Relaxed structures from a DFT study of P on Si's site next to Ti on Si's site in SiC (P63mc); 4H polytype

They can include metastable forms, forms that only their symmetry keeps from distorting, and reference structures, such as a clean host or a free molecule. Many lattices were held, and may come from another functional. Learned potentials proposed many of the starting structures, and made any amorphous part.

A supercell with the defect (48 C, 1 P, 46 Si and 1 Ti atoms, charge +1), relaxed in r2SCAN:
96
Lattice="9.2337 5.3311 0 -9.2337 5.3311 0 0 5.3311 10.0772" pbc="T T T"
Si -6.14 5.336 0.008
Si -3.087 5.345 0.003
Si 3.072 5.342 0.007
Si 6.138 5.305 0.004
Si 0.03 5.36 0.009
Si -4.605 7.981 0.014
Si -1.536 7.994 0
Si 1.537 8.005 0.006
Si 4.585 7.999 0
Si -0.004 10.649 0.011
C 1.547 2.667 1.825
C -6.155 5.329 1.89
C -3.077 5.333 1.893
C 0.002 5.334 1.892
C 3.08 5.331 1.889
C 6.154 5.327 1.893
C -4.612 7.995 1.896
C -1.537 7.996 1.89
C 1.539 7.996 1.894
C 4.612 7.996 1.888
C 0.003 10.658 1.892
C -1.54 2.666 1.956
Si -0.005 1.767 2.516
Si -4.613 4.439 2.523
Si -1.539 4.449 2.53
Si 4.619 4.442 2.527
Si 1.543 4.458 2.515
Si -6.137 7.098 2.516
Si -3.071 7.109 2.53
Si 0 7.113 2.527
Si 3.078 7.11 2.523
Si 6.147 7.103 2.528
Si -1.541 9.77 2.526
Si 1.542 9.77 2.524
C -1.536 4.45 4.422
C 1.543 4.434 4.403
C -6.159 7.108 4.404
C -3.074 7.11 4.424
C 0.001 7.109 4.421
C 3.081 7.104 4.413
C 6.152 7.107 4.42
C -4.616 9.773 4.417
C -1.536 9.773 4.421
C 1.543 9.772 4.413
C 4.618 9.772 4.414
C 0.015 12.44 4.408
Si -3.079 5.332 5.038
Si 0.005 5.331 5.035
Si 3.08 5.33 5.036
Si -7.691 7.996 5.039
Si -4.619 7.997 5.034
Si 1.545 7.996 5.025
Si 4.617 7.997 5.039
Si 7.698 7.999 5.031
Si -3.078 10.665 5.038
Si 0.006 10.663 5.034
Si 3.079 10.66 5.035
Si -1.535 7.999 5.051
C 0.011 5.33 6.927
C -4.626 7.992 6.919
C 1.55 7.995 6.911
C 4.616 7.997 6.93
C -6.157 10.664 6.931
C -3.078 10.668 6.921
C 0.004 10.666 6.925
C 3.077 10.66 6.931
C 6.15 10.657 6.922
C -1.536 13.327 6.926
C 1.541 13.328 6.923
C -1.533 7.999 6.967
Si -1.542 6.194 7.545
Si 1.542 6.231 7.54
Si -3.104 8.899 7.545
Si 0.036 8.895 7.535
Si 3.079 8.882 7.542
Si -6.161 8.887 7.555
Si 6.155 8.882 7.554
Si 4.616 11.55 7.553
Si -4.616 11.553 7.556
Si -1.538 11.55 7.552
Si 1.541 11.558 7.555
Si 0.003 14.214 7.554
C -1.549 6.099 9.417
C -3.188 8.941 9.412
C 0.182 8.919 9.432
C 4.608 11.542 9.45
C 1.542 6.287 9.471
C -6.182 8.902 9.453
C 3.058 8.857 9.474
C 6.14 8.867 9.452
C -1.529 11.538 9.45
C -4.621 11.561 9.453
C 1.55 11.571 9.453
C 0.011 14.216 9.452
Ti -1.544 7.994 10.017
P 1.572 8.009 10.071

A supercell with the defect (48 C, 1 P, 46 Si and 1 Ti atoms, charge +1), relaxed in HSE06:
96
Lattice="9.2337 5.3311 0 -9.2337 5.3311 0 0 5.3311 10.0772" pbc="T T T"
Si -6.14 5.336 0.008
Si -3.088 5.346 0.003
Si 3.071 5.342 0.007
Si 6.138 5.304 0.004
Si 0.03 5.36 0.009
Si -4.605 7.982 0.013
Si -1.536 7.995 -0.001
Si 1.537 8.005 0.006
Si 4.584 7.999 0
Si -0.003 10.65 0.01
C 1.548 2.666 1.823
C -6.155 5.329 1.89
C -3.078 5.334 1.893
C 0.002 5.334 1.892
C 3.08 5.331 1.889
C 6.153 5.327 1.893
C -4.612 7.995 1.896
C -1.537 7.996 1.89
C 1.539 7.996 1.894
C 4.612 7.996 1.888
C 0.003 10.658 1.892
C -1.54 2.666 1.952
Si -0.004 1.767 2.516
Si -4.613 4.439 2.523
Si -1.539 4.45 2.53
Si 4.619 4.441 2.527
Si 1.542 4.457 2.514
Si -6.138 7.098 2.516
Si -3.071 7.109 2.53
Si 0 7.113 2.527
Si 3.078 7.11 2.524
Si 6.147 7.103 2.528
Si -1.54 9.77 2.526
Si 1.543 9.77 2.524
C -1.536 4.449 4.422
C 1.543 4.433 4.404
C -6.159 7.108 4.404
C -3.074 7.11 4.424
C 0.001 7.108 4.421
C 3.081 7.104 4.413
C 6.152 7.107 4.42
C -4.616 9.773 4.417
C -1.536 9.773 4.42
C 1.543 9.772 4.414
C 4.618 9.772 4.414
C 0.016 12.44 4.408
Si -3.079 5.331 5.038
Si 0.005 5.331 5.035
Si 3.08 5.33 5.036
Si -7.691 7.996 5.039
Si -4.619 7.997 5.033
Si 1.545 7.996 5.025
Si 4.617 7.997 5.039
Si 7.698 7.999 5.031
Si -3.078 10.665 5.037
Si 0.006 10.663 5.034
Si 3.079 10.66 5.035
Si -1.535 7.999 5.051
C 0.011 5.33 6.927
C -4.626 7.992 6.919
C 1.55 7.995 6.911
C 4.616 7.997 6.931
C -6.157 10.664 6.931
C -3.078 10.668 6.921
C 0.004 10.666 6.925
C 3.077 10.66 6.931
C 6.151 10.658 6.922
C -1.535 13.327 6.925
C 1.541 13.328 6.924
C -1.533 8 6.966
Si -1.542 6.195 7.544
Si 1.542 6.231 7.541
Si -3.104 8.898 7.544
Si 0.036 8.895 7.535
Si 3.079 8.882 7.542
Si -6.161 8.887 7.555
Si 6.156 8.882 7.554
Si 4.616 11.55 7.553
Si -4.616 11.553 7.556
Si -1.538 11.55 7.552
Si 1.541 11.558 7.555
Si 0.003 14.215 7.554
C -1.549 6.104 9.419
C -3.184 8.939 9.413
C 0.18 8.916 9.434
C 1.543 6.288 9.472
C -6.182 8.902 9.453
C 3.056 8.856 9.475
C 6.14 8.867 9.451
C -1.529 11.538 9.45
C 4.608 11.541 9.45
C -4.621 11.561 9.453
C 1.55 11.571 9.453
C 0.011 14.216 9.452
Ti -1.545 7.994 10.017
P 1.573 8.009 10.071

A supercell with the defect (48 C, 1 P, 46 Si and 1 Ti atoms, charge +1), relaxed in PBEsol:
96
Lattice="9.2337 5.3311 0 -9.2337 5.3311 0 0 5.3311 10.0772" pbc="T T T"
Si -6.14 5.335 0.008
Si -3.086 5.345 0.004
Si 3.07 5.339 0.007
Si 6.137 5.306 0.005
Si 0.027 5.358 0.009
Si -4.605 7.982 0.014
Si 1.536 8.004 0.007
Si 4.585 7.997 0.001
Si -0.001 10.653 0.011
C 1.548 2.666 1.823
C -1.539 2.667 1.947
C -6.155 5.329 1.89
C -3.078 5.334 1.893
C 0.002 5.334 1.893
C 3.08 5.33 1.89
C 6.154 5.326 1.893
C -4.612 7.996 1.897
C -1.537 7.996 1.89
C 1.539 7.996 1.895
C 4.612 7.995 1.889
C 0.004 10.658 1.893
Si -0.003 1.768 2.513
Si -4.613 4.439 2.523
Si -1.539 4.45 2.527
Si 4.618 4.441 2.528
Si 1.542 4.456 2.515
Si -6.139 7.098 2.516
Si -3.071 7.109 2.53
Si 0 7.113 2.528
Si 3.078 7.109 2.524
Si 6.147 7.103 2.525
Si -1.54 9.77 2.526
Si 1.543 9.769 2.525
C -1.536 4.45 4.421
C 1.543 4.433 4.404
C -6.159 7.108 4.404
C -3.073 7.111 4.424
C 0.001 7.109 4.421
C 3.081 7.104 4.414
C 6.153 7.108 4.418
C -4.616 9.773 4.418
C -1.535 9.774 4.42
C 1.543 9.772 4.414
C 4.618 9.772 4.414
C 0.016 12.441 4.406
Si -3.079 5.332 5.037
Si 0.005 5.331 5.035
Si 3.08 5.33 5.037
Si -7.691 7.996 5.04
Si -4.619 7.997 5.034
Si 1.545 7.996 5.026
Si 4.617 7.997 5.039
Si 7.698 8 5.029
Si -3.077 10.665 5.037
Si 0.006 10.664 5.033
Si 3.079 10.66 5.036
Si -1.535 7.999 5.051
C 0.011 5.33 6.928
C -4.626 7.992 6.919
C 1.55 7.995 6.912
C 4.616 7.997 6.931
C -6.157 10.663 6.932
C -3.077 10.667 6.921
C 0.003 10.667 6.925
C 3.077 10.66 6.931
C 6.15 10.658 6.922
C -1.535 13.327 6.924
C 1.541 13.328 6.924
C -1.533 8 6.965
Si -1.542 6.196 7.545
Si 1.542 6.231 7.542
Si -3.102 8.897 7.544
Si 0.034 8.895 7.537
Si 3.078 8.882 7.544
Si -6.16 8.887 7.556
Si 6.156 8.883 7.554
Si 4.616 11.55 7.553
Si -4.615 11.552 7.556
Si -1.539 11.551 7.552
Si 1.54 11.558 7.556
Si 0.003 14.215 7.555
C -1.549 6.105 9.419
C -3.184 8.938 9.413
C 0.18 8.915 9.435
C -1.53 11.539 9.45
C 4.607 11.541 9.45
C 1.543 6.288 9.472
C -6.181 8.901 9.453
C 3.056 8.855 9.475
C 6.14 8.868 9.451
C -4.621 11.56 9.453
C 1.549 11.57 9.453
C 0.011 14.218 9.452
Ti -1.543 7.995 10.014
P 1.572 8.007 10.072
Si -1.536 13.327 10.076

A supercell with the defect (48 C, 1 P, 46 Si and 1 Ti atoms, charge +1), relaxed in RPBE:
96
Lattice="9.2337 5.3311 0 -9.2337 5.3311 0 0 5.3311 10.0772" pbc="T T T"
Si -6.141 5.335 0.008
Si -3.087 5.346 0.003
Si 3.072 5.341 0.006
Si 6.138 5.305 0.004
Si 0.028 5.36 0.009
Si -4.605 7.982 0.014
Si 1.537 8.004 0.006
Si 4.584 7.998 0
Si -0.001 10.65 0.011
C 1.547 2.666 1.827
C -6.155 5.329 1.89
C -3.078 5.334 1.893
C 0.002 5.334 1.893
C 3.08 5.33 1.889
C 6.154 5.327 1.893
C -4.612 7.996 1.897
C -1.537 7.996 1.89
C 1.539 7.996 1.895
C 4.612 7.995 1.888
C 0.003 10.658 1.893
C -1.539 2.667 1.956
Si -0.003 1.768 2.516
Si -4.613 4.439 2.523
Si 4.619 4.442 2.528
Si -1.539 4.45 2.53
Si 1.542 4.457 2.515
Si -6.138 7.098 2.517
Si -3.07 7.109 2.53
Si 0 7.113 2.528
Si 3.078 7.109 2.524
Si 6.147 7.103 2.528
Si -1.54 9.77 2.526
Si 1.543 9.769 2.525
C 1.543 4.434 4.404
C -1.536 4.45 4.422
C -6.159 7.108 4.404
C -3.073 7.111 4.424
C 0.001 7.109 4.421
C 3.081 7.103 4.413
C 6.152 7.108 4.42
C -4.616 9.773 4.417
C -1.535 9.773 4.42
C 1.543 9.772 4.414
C 4.618 9.772 4.414
C 0.016 12.441 4.408
Si -3.079 5.332 5.037
Si 0.005 5.331 5.035
Si 3.08 5.33 5.037
Si -7.69 7.996 5.04
Si -4.619 7.997 5.033
Si 1.545 7.996 5.025
Si 4.617 7.997 5.039
Si 7.698 7.999 5.03
Si -3.077 10.665 5.037
Si 0.006 10.664 5.033
Si 3.079 10.66 5.036
Si -1.535 7.999 5.052
C 0.012 5.33 6.927
C -4.626 7.992 6.919
C 1.55 7.995 6.911
C 4.616 7.997 6.93
C -6.157 10.663 6.931
C -3.077 10.668 6.921
C 0.003 10.667 6.924
C 3.077 10.66 6.931
C 6.15 10.658 6.921
C -1.535 13.327 6.925
C 1.541 13.328 6.924
C -1.533 8 6.966
Si -1.542 6.195 7.544
Si 1.542 6.23 7.541
Si -3.104 8.898 7.543
Si 0.035 8.896 7.535
Si 3.079 8.882 7.543
Si -6.16 8.887 7.555
Si 6.156 8.883 7.554
Si 4.616 11.55 7.553
Si -4.615 11.553 7.556
Si -1.538 11.551 7.552
Si 1.541 11.558 7.556
Si 0.003 14.215 7.555
C -1.549 6.099 9.417
C -3.19 8.941 9.411
C 0.181 8.92 9.432
C -1.53 11.538 9.449
C 4.608 11.542 9.449
C 1.542 6.285 9.471
C -6.182 8.901 9.452
C 3.06 8.857 9.474
C 6.141 8.867 9.451
C -4.622 11.561 9.452
C 1.55 11.571 9.452
C 0.011 14.216 9.451
Ti -1.545 7.995 10.017
P 1.573 8.008 10.071
Si -1.536 13.326 10.076
